crystal, space group, theory, result
Ag5Cu3, R3m, PET-OMat-S (machine-learned potential), shear modulus (Hill average) 27.22 GPa; Young's modulus (Hill average) 74.95 GPa; elastic constant C11 148.8 GPa; elastic constant C12 85.52 GPa; elastic constant C13 72.15 GPa; elastic constant C33 155.4 GPa
Y3Ir2AgIn3, P-62m, PET-OMat-S (machine-learned potential), shear modulus (Hill average) 31.19 GPa; Young's modulus (Hill average) 83.83 GPa; elastic constant C11 132.5 GPa; elastic constant C12 66.51 GPa; elastic constant C13 79.23 GPa; elastic constant C33 97.50 GPa
AgPt4, I4/m, EAM (force field), shear modulus (Hill average) 64.52 GPa; Young's modulus (Hill average) 179.1 GPa; elastic constant C11 339.6 GPa; elastic constant C12 223.8 GPa; elastic constant C13 237.6 GPa; elastic constant C33 326.7 GPa
GaAl3P3Bi, R3m, GFN1-xTB (tight binding), shear modulus (Hill average) 25.07 GPa; Young's modulus (Hill average) 65.62 GPa; elastic constant C11 94.02 GPa; elastic constant C12 43.65 GPa; elastic constant C13 34.18 GPa; elastic constant C33 102.4 GPa
Ga4AlAs5, Cm, MACE-MPA-0 (machine-learned potential), shear modulus (Hill average) 33.77 GPa; Young's modulus (Hill average) 87.01 GPa; Poisson's ratio (Hill average) 0.288; Vickers hardness (empirical estimate) 5.100 GPa; longitudinal speed of sound in a polycrystal 4.866 km/s; transverse speed of sound in a polycrystal 2.655 km/s
InCdZnNaS4, Cm, DFT (r2SCAN), shear modulus (Hill average) 14.19 GPa; Young's modulus (Hill average) 38.75 GPa; highest zone-centre vibration of the computed cell 335.9 cm⁻¹; energy of mixing from NaCd2InS4 and NaZn2InS4 in the Cm structure 1.923 meV/atom; Poisson's ratio (Hill average) 0.366; longitudinal speed of sound in a polycrystal 4.192 km/s
Mo12NbTaTi2, I4/mmm, PET-MAD-S 1.6 (machine-learned potential), shear modulus (Hill average) 78.17 GPa; Young's modulus (Hill average) 203.6 GPa; highest zone-centre vibration of the computed cell 262.6 cm⁻¹; energy of mixing from TiNbMo6 and TiTaMo6 in the P4/mmm structure -0.152 meV/atom; Poisson's ratio (Hill average) 0.302; longitudinal speed of sound in a polycrystal 5.274 km/s
Co4ZrP2, P42/mnm, PET-OMat-S (machine-learned potential), shear modulus (Hill average) 105.7 GPa; Young's modulus (Hill average) 271.7 GPa; elastic constant C11 313.7 GPa; elastic constant C12 162.8 GPa; elastic constant C13 149.0 GPa; elastic constant C33 348.7 GPa
Mg2PdAu8, C2/m, PET-OMAD-S (machine-learned potential), shear modulus (Hill average) 38.70 GPa; Young's modulus (Hill average) 106.4 GPa; Poisson's ratio (Hill average) 0.375; longitudinal speed of sound in a polycrystal 3.507 km/s; transverse speed of sound in a polycrystal 1.568 km/s; elastic Debye temperature 206.5 K
Ga2Nb2Ti, P4/mbm, MACE-MPA-0 (machine-learned potential), shear modulus (Hill average) 87.54 GPa; Young's modulus (Hill average) 222.3 GPa; elastic constant C11 262.1 GPa; elastic constant C12 87.54 GPa; elastic constant C13 129.4 GPa; elastic constant C33 230.0 GPa
Sn8Pt3Pd, Pm-3m, DFT-PBEsol, shear modulus (Hill average) 30.47 GPa; Young's modulus (Hill average) 83.35 GPa; highest zone-centre vibration of the computed cell 177.1 cm⁻¹; energy of mixing from PtSn2 and PdSn2 in the Fm-3m structure 2.576 meV/atom; Poisson's ratio (Hill average) 0.368; longitudinal speed of sound in a polycrystal 3.796 km/s
ZnAuCsSe2, Cmme, DFT-PBEsol, shear modulus (Hill average) 9.69 GPa; Young's modulus (Hill average) 25.48 GPa; Poisson's ratio (Hill average) 0.315
IrPbNaH6, F-43m, MACE-MPA-0 (machine-learned potential), shear modulus (Hill average) 13.65 GPa; Young's modulus (Hill average) 37.58 GPa; elastic constant C11 76.62 GPa; elastic constant C12 37.59 GPa; elastic constant C44 10.71 GPa; Poisson's ratio (Hill average) 0.376
CuScSe2, P-3m1, DFT (r2SCAN), shear modulus (Hill average) 27.80 GPa; Young's modulus (Hill average) 74.77 GPa; elastic constant C11 133.4 GPa; elastic constant C12 52.37 GPa; elastic constant C13 51.14 GPa; elastic constant C33 147.7 GPa
In3AlAs2Sb2, R3m, SevenNet-l3i5+D3(BJ) (machine-learned potential), shear modulus (Hill average) 16.40 GPa; Young's modulus (Hill average) 44.28 GPa; elastic constant C11 71.62 GPa; elastic constant C12 38.31 GPa; elastic constant C13 34.51 GPa; elastic constant C33 86.95 GPa
Ca3Mg6Sb2PAs3, P31m, PET-OMAD-S+D3(BJ) (machine-learned potential), shear modulus (Hill average) 36.05 GPa; Young's modulus (Hill average) 88.03 GPa; highest zone-centre vibration of the computed cell 327.8 cm⁻¹; energy of mixing from CaMg2PAs and CaMg2SbAs in the P3m1 structure 3.037 meV/atom; Poisson's ratio (Hill average) 0.221; longitudinal speed of sound in a polycrystal 5.233 km/s
Ba3WO6, R-3, DFT (r2SCAN), shear modulus (Hill average) 22.67 GPa; Young's modulus (Hill average) 62.63 GPa; elastic constant C11 129.5 GPa; elastic constant C12 66.80 GPa; elastic constant C13 71.61 GPa; elastic constant C33 114.9 GPa
AuHgNi10, C2/m, SevenNet-0 (machine-learned potential), shear modulus (Hill average) 48.13 GPa; Young's modulus (Hill average) 132.7 GPa; highest zone-centre vibration of the computed cell 267.5 cm⁻¹; energy of mixing from Ni5Au and Ni5Hg in the Cmmm structure -11.92 meV/atom; Poisson's ratio (Hill average) 0.378; longitudinal speed of sound in a polycrystal 4.681 km/s
AlIn2As3, C2, DFT-PBEsol, shear modulus (Hill average) 30.35 GPa; Young's modulus (Hill average) 78.10 GPa; Poisson's ratio (Hill average) 0.286; Vickers hardness (empirical estimate) 4.583 GPa
AuKTe2, P4/mbm, DFT-PBEsol, shear modulus (Hill average) 9.23 GPa; Young's modulus (Hill average) 23.94 GPa; elastic constant C11 22.23 GPa; elastic constant C12 12.22 GPa; elastic constant C13 13.25 GPa
Fe6MnGe6, P6/mmm, MACE-MPA-0 (machine-learned potential), shear modulus (Hill average) 61.17 GPa; Young's modulus (Hill average) 157.5 GPa; elastic constant C11 208.7 GPa; elastic constant C12 82.56 GPa; elastic constant C13 66.83 GPa; elastic constant C33 262.9 GPa
Mg2Ge2PSbAs2, C2, PET-OMat-S (machine-learned potential), shear modulus (Hill average) 23.96 GPa; Young's modulus (Hill average) 61.90 GPa; highest zone-centre vibration of the computed cell 341.2 cm⁻¹; energy of mixing from Mg2Ge2PAs3 and Mg2Ge2PSb3 in the C2 structure 4.883 meV/atom; Poisson's ratio (Hill average) 0.292; longitudinal speed of sound in a polycrystal 4.560 km/s
TaCo2Al5, I4/mmm, PET-OMat-S (machine-learned potential), shear modulus (Hill average) 93.36 GPa; Young's modulus (Hill average) 229.4 GPa; elastic constant C11 259.1 GPa; elastic constant C12 81.44 GPa; elastic constant C13 91.82 GPa; elastic constant C33 220.2 GPa
W2SrBaO8, I-4m2, SevenNet-l3i5 (machine-learned potential), shear modulus (Hill average) 12.94 GPa; Young's modulus (Hill average) 35.80 GPa; elastic constant C11 91.79 GPa; elastic constant C12 16.72 GPa; elastic constant C13 33.16 GPa; elastic constant C33 118.4 GPa
Au2CoSc3, P4/mmm, PET-OMat-S (machine-learned potential), shear modulus (Hill average) 40.98 GPa; Young's modulus (Hill average) 109.2 GPa; elastic constant C11 150.2 GPa; elastic constant C12 84.27 GPa; elastic constant C13 88.66 GPa; elastic constant C33 149.6 GPa
Rb3TeF, Pm-3m, DFT-PBEsol, shear modulus (Hill average) 12.83 GPa; Young's modulus (Hill average) 31.79 GPa; elastic constant C11 41.43 GPa; elastic constant C12 9.77 GPa; elastic constant C44 11.14 GPa; Poisson's ratio (Hill average) 0.239
Mo2WSi6, Fmmm, SevenNet-0 (machine-learned potential), shear modulus (Hill average) 58.22 GPa; Young's modulus (Hill average) 159.8 GPa; Poisson's ratio (Hill average) 0.372; longitudinal speed of sound in a polycrystal 6.240 km/s; transverse speed of sound in a polycrystal 2.814 km/s; elastic Debye temperature 395.3 K
GaSrP, Pnma, SevenNet-l3i5 (machine-learned potential), shear modulus (Hill average) 20.74 GPa; Young's modulus (Hill average) 54.05 GPa; Poisson's ratio (Hill average) 0.303; longitudinal speed of sound in a polycrystal 4.162 km/s; transverse speed of sound in a polycrystal 2.211 km/s; elastic Debye temperature 253.0 K
Al3NiCuPt3, I4mm, PET-OMat-S (machine-learned potential), shear modulus (Hill average) 51.05 GPa; Young's modulus (Hill average) 137.4 GPa; highest zone-centre vibration of the computed cell 405.8 cm⁻¹; energy of mixing from Pt3Cu2Al3 and Pt3Ni2Al3 in the P4mm structure 1.181 meV/atom; Poisson's ratio (Hill average) 0.346; longitudinal speed of sound in a polycrystal 4.349 km/s
Fe2MnC, P21/c, MACE-MPA-0 (machine-learned potential), shear modulus (Hill average) 110.4 GPa; Young's modulus (Hill average) 263.9 GPa; highest zone-centre vibration of the computed cell 557.2 cm⁻¹; energy of mixing from Mn3C and Fe3C in the Pnma structure -0.835 meV/atom; Poisson's ratio (Hill average) 0.195; longitudinal speed of sound in a polycrystal 5.950 km/s
KRbAg2O4, Amm2, DFT-PBEsol, shear modulus (Hill average) 13.85 GPa; Young's modulus (Hill average) 36.27 GPa; highest zone-centre vibration of the computed cell 591.5 cm⁻¹; energy of mixing from RbAgO2 and KAgO2 in the Cmcm structure 4.387 meV/atom; Poisson's ratio (Hill average) 0.309; longitudinal speed of sound in a polycrystal 3.454 km/s
TlKSe2, I4/mcm, hybrid DFT (HSE06), shear modulus (Hill average) 10.92 GPa; Young's modulus (Hill average) 27.64 GPa; elastic constant C11 33.54 GPa; elastic constant C12 11.19 GPa; elastic constant C13 6.05 GPa; elastic constant C33 68.22 GPa